Calculated properties

* Mg3Cd3Se5Te (P3m1), -0.8% uniaxial strain along [0001]: vdW-DF2 energy relative to the unstrained cell 0.353 meV/atom, uniaxial stress, positive in tension -0.426 GPa